DFT-PBEsol gives Ni2CoRu3 [Cm] a bulk elastic modulus of 296 GPa.

DFT-PBEsol gives Pt8Cr2V [Immm] a bulk elastic modulus of 220 GPa.

DFT-PBEsol gives a neutral Si vacancy defect in WTi2Si2 [P4/mbm] (30-atom simulation cell, with respect to the elemental phases) a formation enthalpy of 3.28 eV.

vdW-DF2 gives substitutional Zn on the Cu site in Cu2NiBa [R-3m] (on 1 of 16 sublattice sites) (remark: doubtful: it includes the strain energy of another functional's geometry) an energy of substitution of -0.22 eV.

DFT-r2SCAN predicts that Li5Y3 [Amm2] (remark: doubtful: the cell and its end members may not have kept one structure) has a mixing enthalpy (reference states: Li and Y, both in space group P63/mmc) of 177.8 meV atom⁻¹.

rMS-RPBEl predicts that Mo6W5Ta [Immm] has a mean density of states in a window of roughly ±0.4 eV centred on E_F of 0.476 states/eV per atom.

DFT-PBEsol predicts that Au substituting for Pt (site 3 of 3) in NbV4Pt5 [P4/mmm] (20% Au) has a mean density of states in a window of roughly ±0.4 eV centred on E_F of 0.887 states/eV per atom.

N12-SX gives the (010) surface plane of lanthanum diarsenide (LaAs2) [P21/c] (13.7 Å thick film) a calculated bandgap energy of 0.00 eV.

SOGGA11-X predicts that H4CoO2Br2 [C2/m] has a calculated occupied-unoccupied gap of 6.545 eV and a largest single-site spin moment (m_max) of 2.716 μB.

optB88-vdW predicts that substitutional W on the Ta site in Nb5TaAs2P4 [P1] (on 1 of 4 sublattice sites) (remark: doubtful: it includes the strain energy of another functional's geometry) has an energy of substitution of 1.09 eV.

DFT-r2SCAN predicts that the (001) surface plane of Ni7Zr2 [C2/m] (17.9 Å thick film) has a calculated bandgap energy of 0.00 eV.

HISS gives the (110) surface plane of Ir3Ru [P4/mmm] (9.5 Å thick film) (remark: doubtful) a mean density of states in a window of roughly ±0.2 eV centred on E_F of 0.821 states/eV per atom.

SevenNet-l3i5 (machine-learned potential) predicts that a neutral Cr vacancy defect (site 1 of 3) in Ti2HfCr3N6 [P3m1] (48-atom simulation cell, with respect to the elemental phases) has a formation enthalpy of 0.24 eV.

optB88-vdW gives substitutional Pb on the Bi site in BiCu2La5 [I4/mcm] (on 1 of 4 sublattice sites) a mean density of states in a window of roughly ±0.4 eV centred on E_F of 1.210 states/eV per atom.

DFT-r2SCAN gives the (110) surface plane of gallium(II) oxide (GaO) [Imm2] (8.6 Å thick film) an average nearest-neighbor distance of 1.855 Å, a height difference between the highest and lowest nuclei in the film of 7.545 Å and a minimum nearest-neighbour distance of 1.807 Å.

DFT-r2SCAN predicts that ordered Ba0.5Sr2.5Mg2 [P4/mmm] has a length of lattice vector a of 4.213 Å and a c lattice constant of 23.53 Å.

DFT-r2SCAN predicts that the (010) surface of Mo3Ag [Cmmm] (4.3 Å film) has an average nearest-neighbor distance of 2.564 Å, a height difference between the highest and lowest nuclei in the film of 2.474 Å and a minimum nearest-neighbour distance of 2.407 Å.

r2SCAN+rVV10 gives the (10-10) surface plane of Zn6Zr2Sc [P6/mmm] (6.4 Å thick film) a WF of 4.43 eV.

DFT-r2SCAN predicts that a neutral Ag vacancy in AgGaAl5 [P4/mmm] (28-atom cell, from the pure elements) has a formation enthalpy of 1.03 eV.

r2SCAN+D4 gives a neutral Mg vacancy defect (site 2 of 2) in HgCd4Mg2Se7 [R3m] (42-atom simulation cell) (remark: doubtful: the moment doesn't fit the electron count, so bands are partly filled on this k-mesh) a calculated largest energy gap near the Fermi level of 0.739 eV and a calculated occupied-unoccupied gap of 0.000 eV.

DFT-PBEsol predicts that a neutral N self-interstitial in MoTaCN [P3m1] (32-atom simulation cell, with respect to the elemental phases) has a formation enthalpy of 3.68 eV.

DFT-r2SCAN predicts that the (010) surface plane of ZnBeTe2 [Pmc21] (7.1 Å thick film) has a surface energy of 0.34 J m⁻².

DFT-PBEsol predicts that substitutional In on the Al site in AlCr3 [Pm-3n] (with 12.5% indium) has a mean density of states in a window of roughly ±0.4 eV centred on E_F of 0.676 states/eV per atom.

r2SCAN+D3(BJ)-ATM predicts that substitutional S on the I site (site 1 of 3) in Be2CsI5 [C2] (on 1 of 20 sublattice sites) (remark: doubtful: it includes the strain energy of another functional's geometry) has an energy of substitution of 1.44 eV.

DFT-HSE06 predicts that the (11-20) surface of TlMnVCl6 [P312] (6.3 Å film) has a VBM depth below vacuum of 7.66 eV.

DFT-r2SCAN gives neutral Al on the Ge site in AlTa6Ge [Pm-3] (32-atom simulation cell, with respect to the elemental phases) a formation enthalpy of 0.24 eV.

DFT-r2SCAN gives a neutral Ba vacancy defect (site 2 of 2) in AuBa2Si [R3m] (28-atom simulation cell, with respect to the elemental phases) a formation enthalpy of 2.15 eV.

DFT-PBEsol predicts that Cu2SrO3 [P2/m] (remark: doubtful: it relaxed to a cell whose proportions differ from the given one's by over 8%) has a calculated bandgap energy of 0.00 eV.

DFT-r2SCAN gives the (100) surface plane of AlCu2TeSe2 [Cmc21] (17.7 Å thick film) a calculated bandgap energy of 0.00 eV.

PET-OMat-S+D3(BJ) (machine-learned potential) gives a neutral In vacancy defect (site 3 of 6) in In6P2As3Sb [P1] (24-atom simulation cell, with respect to the elemental phases) a formation enthalpy of 1.84 eV.

DFT-r2SCAN predicts that a neutral Sn vacancy defect in Sn3Nb2Zr3 [P63/mcm] (32-atom simulation cell) has an avg. 1NN radial relaxation around the defect (+ outward, − inward) of -0.114 Å and a maximum displacement of a host atom from its unrelaxed position of 0.684 Å.

DFT-r2SCAN predicts that neutral As on the In site (site 1 of 4) in In6NP4As [R3] (24-atom simulation cell, with respect to the elemental phases) has a formation enthalpy of 2.03 eV.